crystal & space group & system & theory & remark & result \\
\hline
Al2Cu4NiTi & Pmmm & neutral Ni_Al center (next to 2 Al, 8 Cu and 2 Ti), calculated in a cell of 32 atoms & DFT (r2SCAN) & - & average outward relaxation of the first-neighbor shell around the defect -0.039 Å; largest host-atom relaxation distance 0.118 Å \\
Ni5CoFe2 & Pbam & neutral Ni_Co center, calculated in a cell of 32 atoms & DFT (r2SCAN) & - & average outward relaxation of the first-neighbor shell around the defect -0.001 Å; largest host-atom relaxation distance 0.022 Å \\
GaIn2ScO6 & Cm & neutral Ga_In center (site 1 of 2), calculated in a cell of 30 atoms & DFT (r2SCAN) & - & average outward relaxation of the first-neighbor shell around the defect -0.129 Å; largest host-atom relaxation distance 0.310 Å \\
Ca2CoNi3P4 & P-4m2 & neutral Ca vacancy, 40-atom cell & DFT (r2SCAN) & - & average outward relaxation of the first-neighbor shell around the defect -0.023 Å; largest host-atom relaxation distance 0.049 Å \\
SnZnCa & F-43m & neutral V_Zn center, calculated in a cell of 24 atoms & DFT (r2SCAN) & - & average outward relaxation of the first-neighbor shell around the defect -0.110 Å; largest host-atom relaxation distance 0.356 Å \\
Zn5Ag2Au5 & C2/m & neutral Zn_Au center (next to 2 Ag, 3 Au and 7 Zn), calculated in a cell of 36 atoms & DFT (r2SCAN) & - & average outward relaxation of the first-neighbor shell around the defect -0.037 Å; largest host-atom relaxation distance 0.317 Å \\
Pt4La3Ge2 & C2/m & neutral V_La center (site 2 of 2), calculated in a cell of 27 atoms & DFT-PBEsol & - & average outward relaxation of the first-neighbor shell around the defect -0.177 Å; largest host-atom relaxation distance 0.645 Å \\
Mo5Ta11 & Pm & neutral V_Ta center (site 5 of 8), calculated in a cell of 32 atoms & DFT (r2SCAN) & doubtful: a label or description may not fit the structure that was computed & average outward relaxation of the first-neighbor shell around the defect -0.041 Å \\